compound; symmetry; method; modulus of rigidity (G) [GPa]; tensile modulus [GPa]
BiFe2CrO6; R3; r2SCAN+U; 70; 185